Compound, Space group, System, Theory, Remark, Result
M-phase (P21/c) Hf0.5Zr0.5O2 (-111) film with 6 layers of metal ions and vacuum on both sides, -, "Hf and Zr in alternate planes, bare, doped with 1 La for Hf and 1 F for O per 44 Å² cell, dopants in the outermost cation layer", one-shot HSE06 on r2SCAN+rVV10 orbitals and geometries, not checked against measurements, solution energy of La taking up hexagonal La2O3 and HF and giving off monoclinic HfO2 and H2O -2.332 eV per La
manganese adatom on osmium (0001), -, -, r2SCAN+rVV10, this method missed its lab check on metal adatoms, adsorption energy relative to the free atom (negative = bound) -3.895 eV
reactant complex of the gas-phase abstraction Rh(MeCp)(chd) + NH2 → Rh(cyclo[CH2CHCHCHCHCH])(MeCp) + NH3, -, "doublet; chd: 1,3-cyclohexadiene", PW6B95-D3(BJ)//ωB97X-D3(BJ), not checked against measurements, relative enthalpy at 298 K (vs. separated reactants) -83.8 kJ mol⁻¹
"hydroxylated α-Al2O3 substrate, (0001) face, bridging OH site density 15.3 nm⁻²", -, "reaction O-H* + Ni(acac)2 → O-Ni(acac)* + Hacac (first ligand exchange), 1.37 nm² slab cell", HSE06-D3(BJ)//r2SCAN+rVV10, r2SCAN+rVV10 missed its lab check on barriers; a spin crossing wasn't calculated; a structure isn't fully relaxed, activation energy from the adsorbed state 0.83 eV; overall energy barrier including desorption (largest rise from any state to a later one) 1.60 eV
niobium nitride (NbN), "P-6m2, hexagonal", "Pt impurity, Δμi ≤ 0 and vacancy E_f ≥ 0 as the only bounds on the rich limits, no limits from other compounds", DFT (r2SCAN), this method missed its lab check, "Q (V_Nb mechanism, equilibrium, Nb-rich, from the most stable site) 5.81 eV; equilibrium activation energy for diffusion by the N vacancy mechanism, relative to its most stable site (Nb-rich limit) 6.78 eV; equilibrium activation energy for diffusion by the Nb vacancy mechanism, relative to its most stable site (N-rich limit) 3.16 eV; Q (V_N mechanism, equilibrium, N-rich, from the most stable site) 14.75 eV"
amorphous InGaZnO_x (In/Ga/Zn molar ratio 2/3/1), -, "Zn atom (bonded to 5 O at 2.03 to 2.12 Å), melt-quench model no. 3, without defects", LAK on r2SCAN geometries, such values missed their lab check; a learned potential made the glass, nuclear quadrupole coupling constant C_Q of ⁶⁷Zn 19.2 MHz
product complex of the gas-phase reaction Hf(CH3O)(MeCp)2(CH3) + SiH(NH2)3 → HfH(MeCp)2(CH3) + Si(NH2)3(OCH3), -, singlet; second reactant: a molecular model of a hydride on nitride; surface modeled: silicon nitride, ωB97X-D3(BJ), -, entropy relative to the separated reactants at 298 K and 1 bar -204.6 J/(mol K); Hf–N distance for the extra bond between the two reactants 2.47 Å; Hf–N Mayer BO (additional inter-reactant bond) 0.39; Σq_Hirshfeld (atoms of reactant 1) -0.12 e
adsorbate-free rutile-type TiO2(110), -, "ordered monolayer of the carboxylic acid C12H25NO2 (R-COOH → RCOO* + H*, R = 11-aminoundecyl, H* on a surface anion), coverage 3.49 molecules nm⁻², 2 per surface cell", rev-vdW-DF2, "this kind of calculation missed its lab check; sensitive to the slab's thickness; protons moved, so the layer isn't quite the equation's product", "d_SAM (top uncoated-surface atom to top adsorbate atom, excl. H) 10.7 Å"
SiH2(CH3)2(g) + SiH4(g) → 2 SiH3CH3(g), -, -, transition-state theory with Eckart tunneling on PBE0-D3(BJ)//ωB97X-D3(BJ), not checked against measurements, log10 of the high-pressure-limit rate constant (cm³ molecule⁻¹ s⁻¹) at 100 °C -51.9; log10 of the high-pressure-limit rate constant (cm³ molecule⁻¹ s⁻¹) at 200 °C -43.7; log10 of the high-pressure-limit rate constant (cm³ molecule⁻¹ s⁻¹) at 300 °C -38.4; log10 of the high-pressure-limit rate constant (cm³ molecule⁻¹ s⁻¹) at 400 °C -34.6
AlH2Cp adsorbed on Al/Cu-terminated η2-CuAl(001) (axes b < c < a), -, -, detailed balance with unit sticking on rev-vdW-DF2, this method missed its lab check on binding energies, common logarithm of the desorption rate coefficient k_des in s⁻¹ at 200 °C -4.5; common logarithm of the desorption rate coefficient k_des in s⁻¹ at 300 °C -0.7; common logarithm of the desorption rate coefficient k_des in s⁻¹ at 400 °C 2.0
hydroxylated m-HfO2(-111) slab with 2.3 singly coordinated and 2.3 bridge-bonded OH groups per nm² of surface, -, "C atom (bonded to O and Ru; one of 2 alike) of intact adsorbed RuCpEt(CO)2, adsorbed at a surface density of 0.76 × 10¹⁴ per cm²", r2SCAN+rVV10, -, bond length d(C-O) 1.15 Å; bond length d(C-Ru) 1.86 Å; Δz above the uppermost heavy atom of the adsorbate-free surface 3.4 Å
C6H6 adsorbed on Si/Ti-terminated C54-TiSi2(131) (axes a < b < c), -, -, rev-vdW-DF2, -, nearest surface Ti distance from adsorbate C 2.42 Å; d_max(C-C) within the adsorbate 1.42 Å
4H-silicon carbide, "P6_3mc, hexagonal", "Si-site vanadium paired with Si-site Be, 4H polytype, charge -2, spin 1/2, on the hexagonal site of Si and the quasi-cubic site of Si, about Cs symmetry, nucleus: V with 4 C at 1.85 to 2.09 Å, part of the defect and with the most spin", DD-PBE0 on HSE06 geometries, "transition-metal guests' couplings missed their lab check; the orbital term is left out, and may be large", isotropic part of the ⁵¹V A tensor -81.6 MHz; b(⁵¹V) (A∥ = a + 2b) -90.1 MHz
bare Cu(111), -, "N atom (bonded to C and W, and to Cu of the surface) of intact adsorbed W(NtBu)2(NMe2)2, coverage 0.67 per nm²", RPBE ΔSCF on r2SCAN+rVV10 geometries, "its lab check passed, but had no case like this", "EB(N 1s) (EF = 0, calibrated to one experimental line) 397.59 eV"
SiH2Cl2 adsorbed on Si-terminated CoSi2(111) precovered with 2.7 Me-amd per nm², -, "1.49 nm² cell, Me-amd: N,N'-dimethylacetamidinate", rev-vdW-DF2, this method missed its lab check on clean surfaces; the layer has a lower arrangement that the search missed; the clean surface's cell may differ in width, adsorption energy difference from the bare surface (positive if weaker) -0.41 eV
oxidative addition reaction Ru(CO)4 + HF → RuHF(CO)4 in the gas phase, -, -, ωB97X-D3(BJ), -, "reaction entropy ΔSr (298 K, 1 bar) -141.0 J/(mol K); reaction zero-point energy change ΔE_ZPE 5.3 kJ mol⁻¹"
amorphous In2O3 (a-In2O3), -, "O atom (bonded to 3 In at 2.05 to 2.08 Å), melt-quench model no. 5, without defects", r2SCAN with semicore states, such values missed their lab check; a learned potential made the glass, C_Q(¹⁷O) 4.98 MHz
monoclinic ZrO2, P21/c, "F on O's site next to N on O's site, charge +1, spin 1/2, on the O site with 3 Zr at a mean 2.09 Å and the O site with 3 Zr at a mean 2.09 Å, about C1 symmetry, nucleus: Zr with 6 O at 2.06 to 2.30 Å and 1 N at 2.15 Å, 2.15 Å from the atom with the most spin", DD-PBE0 on HSE06 geometries, this charge is never the stable one; the isotropic part is numerically unsure by about 3 MHz; the isotropic part lacks core polarization, ⁹¹Zr isotropic hyperfine coupling constant 13.2 MHz
bixbyite yttria, -, "Y-site Si, yttrium site having 6 oxygen neighbours, mean distance 2.28 Å, excess of spin-up over spin-down worth 1 μB at charge 0 and 0 μB at charge -1, charge -1 relaxed to a metastable form", hybrid DFT (HSE06), one charge is never the lowest (negative U); a lower electronic state was found; the host also self-traps holes; such energies were too low in their lab check, classical (Franck-Condon) emission energy for radiative hole capture at charge -1 4.66 eV
Co solute at the CSL-matched Rh(111)‖Ti(0001) interface, -, "Γ = 1/1.00 atoms/nm², 16:13 interface supercell, twisted by 13.9°, Ti lattice strained 1.6% and 1.6%", RPBE, "the same calculation in r2SCAN missed its lab check; an idealized interface, with no sites tried inside the Ti; a lower structure may exist; the conductor would break within itself first", "effect of solute on work of separation, per solute atom, Rice-Wang (positive = cohesion-enhancing, negative = embrittling), Ti-side fracture surface carrying the solute -0.20 eV"
amorphous InGaZnO_x (In/Ga/Zn molar ratio 1/2/1), -, "O atom (bonded to 1 In and 3 Ga; to 2 Ga without the defect; 2.67 Å from the defect) at interstitial H (charge -1; as H on metal; nearest metals Ga at 1.6 Å, Ga at 2.7 Å, Ga at 2.9 Å, Zn at 3.2 Å and Zn at 3.4 Å)", DFT (r2SCAN), such values missed their lab check; a learned potential made the glass; usually not the lowest form at this charge, C_Q(¹⁷O) 4.21 MHz; η (EFG) 0.22
Rh(PF3) adsorbed on the Si-terminated (011) surface of MnP-type RhSi (axes b < a < c) with 15.2 Si per nm² adsorbed beforehand, -, simulation cell of 1.58 nm² in the surface plane, r2SCAN+rVV10//rev-vdW-DF2, the same calculation in rev-vdW-DF2 missed its lab check on clean surfaces, "formation energy referenced to solid Rh and gas-phase HF, PH3 and H2 -4.18 eV; adsorption energy difference from the bare surface (positive if weaker) -1.34 eV"
6-atom Mo cluster on the bare IrO2(110) surface, -, "most stable configuration found, no reaction with the surface", RPBE, "the same calculation in r2SCAN+rVV10 missed its lab check; a larger cell may hold a lower, longer shape; rests on an intact structure that is metastable against reacting with the surface; the thin slab distorts", "formation energy per atom with respect to bulk metal 0.88 eV; per-atom atomization energy of the supported cluster, to free atoms and the bare surface 4.77 eV; fragmentation energy, N → 4 + 2 atoms, both fragments adsorbed -0.36 eV; fragmentation energy, N → 3 + 3 atoms, both fragments adsorbed 0.13 eV"
cadmium telluride (CdTe), -, "vacancy–Ag defect pair (Va_Te–Ag_Cd), q = +1", DFT (r2SCAN), "such values missed their lab check, which had only other elements", "initial-state Te 3d core-level shift (CLS) in binding energy vs. pristine bulk, mean over 3 atoms 3.4 Å from the defect centre 0.01 eV; initial-state Cd 3d core-level shift (CLS) in binding energy vs. pristine bulk, mean over 3 atoms 4.4 Å from the defect centre 0.66 eV; initial-state Cd 3d core-level shift (CLS) in binding energy vs. pristine bulk, mean over 3 atoms 4.8 Å from the defect centre 0.15 eV; initial-state Te 3d core-level shift (CLS) in binding energy vs. pristine bulk, mean over 2 atoms 5.0 Å from the defect centre 0.36 eV; initial-state Cd 3d core-level shift (CLS) in binding energy vs. pristine bulk, mean over 3 atoms 5.5 Å from the defect centre 0.06 eV; initial-state Te 3d core-level shift (CLS) in binding energy vs. pristine bulk, mean over 3 atoms 6.2 Å from the defect centre 0.41 eV"
amorphous ternary oxide containing indium and gallium in a mole ratio of 1 to 1, -, O atom (of those within 4 Å) whose 1s level changes most at an O vacancy (charge 0), LAK ΔSCF on r2SCAN geometries, not checked against measurements; a learned potential made the glass; some sites may ionize in a larger cell; some sites aren't minima in HSE06; some sites include a lasting rearrangement of the glass, "avg. ΔBE(O 1s) (32 sites, vs. mean O BE of the defect-free film) -0.07 eV; lowest O 1s core-level shift among 32 sites, relative to the mean O 1s binding energy of the defect-free film -0.93 eV; O 1s BE shift vs. the defect-free film's O mean (highest of 32 sites) 1.20 eV; 1-sigma scatter of the oxygen 1s core-electron binding energy shift (ΔCEBE) across 32 sites 0.51 eV; O 1s core-level shift (CLS) averaged over the 5 sites with 3 Ga as bonded neighbours and referenced to the mean O binding energy in the defect-free film 0.85 eV; average O 1s BE shift for the 11 sites with 2 In and 1 Ga nearest neighbors (vs. the O mean in the defect-free film) -0.31 eV"
"zinc- and silicon-codoped wurtzite AlN, with 16.7% and 16.7% of cation sites occupied, respectively", -, "ε = -1% (biaxial), (0001) film, Al32Zn8Si8N48 SQS supercell, collective wurtzite-to-wurtzite inversion via the layered-hexagonal geometry", r2SCAN+rVV10, this method missed its lab check; real films switch at far lower fields, "ideal coercive field from the steepest point of the switching energy profile, forward 47.8 MV/cm; Ec,int from the path's maximum slope, backward direction 48.7 MV/cm"
amorphous InGaZnO_x (In/Ga/Zn molar ratio 2/1/2), -, "Ga atom (bonded to 4 O; 3.42 Å from the defect) at an O vacancy (charge +2; the missing O was bonded to 2 In and 1 Zn; nearest metals In at 2.3 Å, Zn at 2.6 Å, Zn at 2.8 Å, In at 2.9 Å and Zn at 3.2 Å)", LAK on r2SCAN geometries, such values missed their lab check; a learned potential made the glass, nuclear quadrupole coupling constant C_Q of ⁷¹Ga 18.5 MHz
gaseous W(CO)5(NCMe), -, name: (acetonitrile)pentacarbonyltungsten, ωB97M-V//ωB97X-D3(BJ), not checked against measurements; the ion may have a lower form, adiabatic electron affinity EA_ad (anion fragments into a weakly bound complex) 0.97 eV
niobium trialuminide (NbAl3), "I4/mmm, tetragonal", "D0₂₂ type, tensile loading along [100] superimposed on 8 GPa hydrostatic pressure held fixed, remaining stresses relaxed, stress and strain referred to the pressurized reference state", DFT (r2SCAN), past the first instability in r2SCAN, volumetric strain at a tensile strain of 15% 7.9 %; volumetric strain at a tensile strain of 16.2% 8.1 %; volumetric strain at a tensile strain of 17.5% 2.2 %
bilayer of GaSe-type Ga2SSe (S-Ga-Ga-Se from the bottom) sliding from AbbA BaaB to AbbA CbbC stacking, -, "stacking written from the bottom layer up, anion sites capitalized", r2SCAN+rVV10, not checked against measurements, magnitude of the electrostatic potential step across a lone GaSe-type Ga2SSe layer on this lattice 0.216 V; change in the potential step ΔV = V(vacuum above) − V(vacuum below) 4.4 mV; 2D ferroelectric polarization (half the magnitude of the out-of-plane dipole change per area on switching) 0.019 pC/m; interlayer binding energy (in AbbA BaaB stacking) 15.06 meV/Å²; energy barrier to sliding out of AbbA BaaB stacking 14.43 meV per unit cell; sliding barrier per area (out of AbbA BaaB stacking) 1.241 meV/Å²
IGZO (InGaZnO4), "P2/m, monoclinic", "Zn–Sn defect pair (Zn_Ga–Sn_Ga), Ga and Zn ordered in rows, charge +1, spin 1/2, about C1 symmetry, nucleus: Ga with 5 O at 1.85 to 2.15 Å, 1.94 Å from the atom with the most spin", hybrid DFT (HSE06), the isotropic part lacks core polarization, isotropic hf interaction constant a of ⁶⁹Ga -70.8 MHz; axial hyperfine coupling constant b of ⁶⁹Ga (with A∥ = a + 2b) -0.99 MHz
beta-gallium(III) oxide, -, "O-site S, charge +3, spin 1/2, on the O site with 3 Ga at a mean 1.91 Å, about C1 symmetry, nucleus: Ga with 5 O at 1.88 to 2.03 Å, 2.92 Å from the atom with the most spin", DD-PBE0 on HSE06 geometries, this charge is never the stable one, CQ(⁶⁹Ga) 21.9 MHz; spin-up minus spin-down electron count in the atom's Voronoi cell 0.004 electrons